Simulation summary

Formula	Case	Functional	Remark	Result
the aqueous equilibrium [Ca(NH2OH)(H2O)7]²⁺ ⇌ [Ca(NH2OH)(OH)(H2O)6]⁺ + H⁺	ligand, in any protonation state: hydroxylamine	ωB97M-V/SMD//B3LYP-D4 with 12 explicit outer waters	this method missed its lab check; the method's mean absolute error on like measurements is 1.6 log units	pKa value at 25 °C 10.8; standard Gibbs free energy of reaction at 25 °C 61.7 kJ/mol
acid dissociation [Pb(C6H4O2)(H2O)2] ⇌ [Pb(C6H4O2)(OH)]⁻ + H2O + H⁺ in aqueous solution	ligand, in any protonation state: catecholate	PBE0-D3(BJ)/SMD//B3LYP-D4 with 12 explicit outer waters	the same calculation in ωB97M-V/SMD missed its lab check; the method's mean absolute error on like measurements is 2.2 log units	pKa value at 25 °C 9.0
formation of [AsO2(C2O4)(OH)]²⁻ from [As(C2O4)(OH)4]⁻ in water with release of H2O and H⁺	ligand, in any protonation state: oxalate	DLPNO-CCSD(T)/CBS//B3LYP-D4 plus ωB97M-V/SMD solvation with no outer waters and a literature proton hydration energy	the same calculation in ωB97M-V/SMD missed its lab check; the method's mean absolute error on like measurements is 4.4 log units	pKa value at 25 °C 6.5
proton dissociation step [Fe(C2H3N3)2(H2O)4]^3+ <=> [Fe(C2H3N3)2(OH)(H2O)3]^2+ + H^+ in water	ligand, in any protonation state: 1,2,4-triazole	r²SCAN-D4/SMD//B3LYP-D4 with no outer waters and a literature proton hydration energy	the same calculation in ωB97M-V/SMD missed its lab check; the method's mean absolute error on like measurements is 4.0 log units	pKa value at 25 °C -7.9